Simulation summary

| crystal | system | method | remark | net Mo growth per cycle (100 °C) [atoms/nm²] | net Mo growth per cycle (200 °C) [atoms/nm²] | net Mo growth per cycle (300 °C) [atoms/nm²] | net Mo growth per cycle (400 °C) [atoms/nm²] |
|---|---|---|---|---|---|---|---|
| Mo thermal ALD on Mo(321) with MoCl5 as the precursor and O2 as the co-reactant | doses: 10 Pa for 2 s then 100 Pa for 10 s, with 5 s purges | a mean-field microkinetic model on optB88-vdW//rev-vdW-DF2 (worse than guessing on published processes) | this model missed its lab check; every site acts as a step edge in the model; saturation is unsure, as dense layers rebuild the surface; no growth of Mo, with solid MoO2 favoured; that may be false, as this functional puts deposition too far uphill | 0.00 | 0.00 | 0.00 | 0.00 |